LDA on r2SCAN+rVV10 geometries run on a free-standing (001) film of 6 cation layers cut from antipolar orthorhombic (Pbca) Hf0.5Zr0.5O2, indexed on a 10.0 × 5.2 × 5.1 Å cell, Hf and Zr in alternate planes, at -1.5% biaxial strain, bare (remark: not checked against measurements; it may have no barrier to the lower form; only metastable) finished: surface energy (mean of both faces, relative to the equally strained crystal) = 1.96 J/m2, energy relative to the bulk monoclinic (P21/c) phase without strain = 546.6 meV per cation, magnitude of the difference between its faces' vacuum levels = 0.00 eV